## K₉HC₁₃O(OH)₈ [P1̄, #2]
r²SCAN results
average volume per atom: 13.0 A^3/atom

## Ga₂Ir₅Ta [I4/mmm, #139]
r²SCAN results
total magnetic moment per atom: 0.00 μB/atom

## PdY₃ [Pnma, #62]
r²SCAN results
E_form: -0.48 eV atom⁻¹

## AgRhS2 [R-3m]
r²SCAN+rVV10 results
K_0: 103 GPa

## Ba5Ir4As4Br2F4 [I4/mmm], (001) surface
r²SCAN+rVV10 results
WF: 4.21 eV

## BaSr8CaSi4Se8 [R-3m]
r²SCAN results
theoretical density: 4.29 g/cm^3
formation energy with respect to competing phases: 49 meV atom⁻¹
energy of cohesion: 4.41 eV atom⁻¹
density of states at the Fermi energy: 0.18 per eV per atom

## Gd8V7O24 [P-1]
r²SCAN+U results
shear modulus: 83 GPa
modulus of elasticity in tension: 215 GPa

## Ba3NiO4 [R-3]
r²SCAN+U results
calculated smallest valence-to-conduction band separation at the same k-point: 2.32 eV

## MgY₂Po₄ [Pnma, #62], (101) facet
r²SCAN+rVV10 results
surface energy per unit area: 0.48 J/m^2

## LaPd4Te2 [P42/mnm]
r²SCAN results
average volume per atom: 20.3 A^3/atom

## SnHgCu₂TeSe₃ [Cm, #8], H interstitial
r²SCAN+rVV10, against HSE06's band edges results
E_f(H_i⁺, E_F = E_VBM): 1.21 eV

## InBe₃₁AsTe₃₁ [Cm, #8]
HSE06 results
calculated bandgap energy: 2.42 eV

## CuCrO4 [Cmcm]
r²SCAN+U results
theoretical density: 4.23 g/cm^3
formation energy with respect to competing phases: -36 meV atom⁻¹

## NbRbSe₂ [P6₃/mmc, #194]
r²SCAN+rVV10 results
average volume per atom: 23.7 A^3/atom

## InRh₂La₂ [P4/mbm, #127]
r²SCAN results
shear modulus: 26 GPa
modulus of elasticity in tension: 71 GPa

## ordered LaGa₀.₅Al₀.₅O₃ [R3̄, #148], O vacancy
r²SCAN, against HSE06's band edges results
donor ionization energy ΔE_D from the conduction band edge: 2.34 eV
deepest defect energy level (above the VBM or below the CBM, whichever is closer): 2.47 eV

## Sn₇Mn₆Sc [Cm, #8]
r²SCAN results
highest magnetic moment on any atom: 3.76 μB
saturation magnetic polarisation J_s: 0.00 T
abs(P(E_F)): 0.00 %
energy of the lowest non-ferromagnetic order relative to the ferromagnetic state: -52.4 meV per magnetic atom

## Sr3Ga2O6 [I4/mmm]
HSE06 results
calculated smallest valence-to-conduction band separation at the same k-point: 3.62 eV

## GaCo₂Ge₂ [P3̄m1, #164]
PBEsol results
total magnetic moment per atom: 0.00 μB/atom

## Zr₃Ca₂O₈ [R3̄m, #166]
HSE06 results
calculated smallest valence-to-conduction band separation at the same k-point: 5.58 eV

## Co₃YB₂ [P6/mmm, #191], (101̄0) facet
r²SCAN results
surface energy per unit area: 2.61 J/m^2

## Ni₂LaGeSb [P4/nmm, #129]
r²SCAN results
K_0: 113 GPa

## Ir₃Pb₃O₁₁ [Pn3̄, #201]
r²SCAN results
theoretical density: 10.58 g/cm^3
formation energy with respect to competing phases: 75 meV atom⁻¹
energy of cohesion: 4.59 eV atom⁻¹
density of states at the Fermi energy: 0.44 per eV per atom

## AcGaN2 [Pmmn]
r²SCAN results
theoretical density: 9.15 g/cm^3
energy of cohesion: 4.88 eV atom⁻¹

## Ba2Sr2La12Ni16Sn29Sb3 [Cmm2]
PBEsol results
E_form: -0.66 eV atom⁻¹

## Ca₂SrN₂ [C2/m, #12], (401) facet
r²SCAN results
remark: may be polar
surface energy per unit area: 0.87 J/m^2

## InZn₃Co₁₂N₃ [Amm2, #38]
r²SCAN results
total magnetic moment per atom: 0.79 μB/atom

## Zr₃Lu₄O₁₂ [P1̄, #2]
HSE06 results
calculated bandgap energy: 5.83 eV

## Cd₂GeS₄ [I4̄, #82], S vacancy
the study of a defect in HSE06 (on r²SCAN's structures) results
E_C − E_D (HSE06): 1.68 eV
defect acceptor ionization energy E_A − E_V calculated with HSE06: 2.62 eV
HSE06 energy separation between the deepest anion vacancy level and the nearer band edge: 1.13 eV

## Ir₂AlO₆ [C2/m, #12]
r²SCAN results
remark: the magnetic order is undecided
highest magnetic moment on any atom: 0.26 μB
saturation magnetic polarisation J_s: 0.01 T
abs(P(E_F)): 1 %
energy of the lowest non-ferromagnetic order relative to the ferromagnetic state: -4 meV per magnetic atom

## stannite-type SnHgCu₂Se₄
HSE06 results
calculated bandgap energy: 0.30 eV
measured: band gap = 0.17 eV (stannite, 300 K, direct)

## Zn₂NH₂F₃ [P2₁, #4]
HSE06 results
calculated smallest valence-to-conduction band separation at the same k-point: 5.40 eV
theoretical density: 2.73 g/cm^3
formation energy with respect to competing phases: 26 meV atom⁻¹